DFT results

Calculations on GaIn₂S₄ in P2₁/m with DFT (LDA) (remark: doubtful: it includes the strain energy of another functional's geometry) yield an enthalpy of mixing ΔH_mix from the R3̄m end members In₃S₄ and Ga₃S₄ of 14.71 meV/atom.